Simulation summary

Mg4Pt2GaGe (P-6m2), (11-20) surface, 10.9 Å film; PBEsol; work function: 4.3 eV